Simulation summary

r2SCAN+rVV10 gives a surface Ru atom (bonded to 9 Ru, and to C of the adsorbate; 1.2 Å below the adsorbate-free surface's top heavy atom) beside reacted HfCp2Me2 (split into C11H13Hf (on O) and CH3 (on Ru)) on Ru(0001), with a quarter layer of O in hcp hollows (2×2) (coverage 0.99 per nm²) (remark: other products may be lower) a shortest bond length Ru-Ru of 2.58 Å, a longest bond length Ru-Ru of 2.71 Å and a bond length Ru-C (to the adsorbate) of 2.14 Å.